Calculations on Pd3In (Pm-3m) with DFT-r2SCAN yield an average on-site IFC (Pd) of 112 N/m and an average on-site IFC (In) of 112 N/m.

Calculations on Na8SnSb4 (Fd-3m) with r2SCAN+rVV10 yield an average on-site IFC (Na) of 27 N/m, an average on-site IFC (Sn) of 131 N/m and an average on-site IFC (Sb) of 70 N/m.